First-principles data

1. AlGaSb2 [P-4m2]: PET-OMat-S (machine-learned potential) energy of mixing from GaSb and AlSb in the F-43m structure 1.973 meV/atom